Within DFT-r2SCAN, N on O's site in amorphous In-Ga-Zn oxide (In:Ga:Zn = 1:3:2) (charge +1, as N bonded to an O, with O bonded to Ga at 1.96 Å, In at 2.19 Å, and N bonded to Ga at 1.92 Å, Ga at 1.93 Å, Zn at 1.95 Å) (remark: a learned potential made the glass) is found to have a d(O–N) of 1.498 Å, a highest harmonic vibrational frequency of the defect atoms (host fixed) of 838 cm^-1, a net atomic charge of that O from Bader analysis of -0.90 e and a net atomic charge of that N from Bader analysis of -0.94 e. N_O in a-In2O3 (charge +1, as N bonded to an O, with O bonded to In at 2.23 Å, In at 2.24 Å, and N bonded to In at 2.10 Å, In at 2.18 Å, In at 2.29 Å) was studied in DFT-r2SCAN (remark: a learned potential made the glass), where its d(O–N) equals 1.487 Å, its highest harmonic vibrational frequency of the defect atoms (host fixed) equals 820 cm^-1, its net atomic charge of that O from Bader analysis equals -0.88 e and its net atomic charge of that N from Bader analysis equals -0.83 e. Within DFT-r2SCAN, substitutional N on the O site in amorphous In-Ga-O (In:Ga = 1:2) (charge +1, as N bonded to an O, with O bonded to Ga at 1.91 Å, In at 2.43 Å, and N bonded to Ga at 1.92 Å, Ga at 1.93 Å, In at 2.32 Å) (remark: a learned potential made the glass) is found to have a d(O–N) of 1.504 Å, a highest harmonic vibrational frequency of the defect atoms (host fixed) of 818 cm^-1, a net atomic charge of that O from Bader analysis of -0.87 e and a net atomic charge of that N from Bader analysis of -0.90 e. Within DFT-r2SCAN, N_O in amorphous In-Ga-Zn-O (In:Ga:Zn = 3:2:1) (charge +1, as N bonded to an O, with O bonded to Ga at 1.90 Å, Ga at 1.98 Å, In at 2.64 Å, and N bonded to Ga at 1.95 Å, Ga at 2.09 Å, In at 2.23 Å) (remark: a learned potential made the glass) is found to have a d(O–N) of 1.556 Å, a highest harmonic vibrational frequency of the defect atoms (host fixed) of 731 cm^-1, a net atomic charge of that O from Bader analysis of -0.92 e and a net atomic charge of that N from Bader analysis of -0.90 e.